compound & system & theory & remark & result \\
\hline
a-Al$_{2}$O$_{3}$ with an OH site density of 7.2 sites/nm² & reaction [C6H6N]* + Mo(PhEt)2 → [C6H6N]Mo(PhEt)* + PhEt (Mo(PhEt)2 = bis(ethylbenzene)molybdenum) at a full inhibitor layer of aniline (bound by aniline + OH* → C6H6N* + H2O; 4.5 per nm²), supercell area 1.11 nm², p$_{gas}$ = 10 Pa & transition-state theory on optB88-vdW//r²SCAN+rVV10 & not checked against measurements; one patch of a glass that a learned potential made; the slab has a lower form; with estimated vibrations & log10 of the rate constant of desorption of the gaseous product in s⁻¹ (250 °C) 12.6 \\
β-Si$_{3}$N$_{4}$(0001) terminated with 6.0 Cl/nm² and 6.0 NH/nm² & reaction Cl* + Hf(NMe2)4 → NMe2* + HfCl(NMe2)3 (Hf(NMe2)4 = tetrakis(dimethylamido)hafnium), supercell area 1.50 nm², p$_{gas}$ = 10 Pa & transition-state theory on HSE06-D3(BJ)//r²SCAN+rVV10 & not checked against measurements & log10 of the rate constant of desorption of the gaseous product in s⁻¹ (250 °C) 12.4 \\
bare W(110) & reaction C7H18NSi* + H2O → SiMe3(NEt2) + OH* at a full inhibitor layer of (diethylamino)trimethylsilane (bound by SiMe3(NEt2) → SiC7H18N* + ½ H2; 2.0 per nm²), 1.48 nm² cell, gas at 10 Pa & transition-state theory on r²SCAN+rVV10 & this method missed its lab check on layers' densities and losses & log10 of the rate constant of desorption of the gaseous product in s⁻¹ (250 °C) 10.2; log10 of the reaction probability per collision (250 °C) -10.0 \\
a-HfO$_{2}$ with an OH site density of 6.7 sites/nm² & reaction [C4H9S]* + ZrCp(NMe2)3 → NMe2* + [C4H9S]Zr(C5H5)(NMe2)2 (ZrCp(NMe2)3 = (cyclopentadienyl)tris(dimethylamido)zirconium) at a full inhibitor layer of butanethiol (bound by BuSH + OH* → C4H9S* + H2O; 3.3 per nm²), supercell area 1.19 nm², p$_{gas}$ = 10 Pa & transition-state theory on optB88-vdW//r²SCAN+rVV10 & not checked against measurements; one patch of a glass that a learned potential made; with estimated vibrations & log10 of the rate constant of desorption of the gaseous product in s⁻¹ (250 °C) 12.3 \\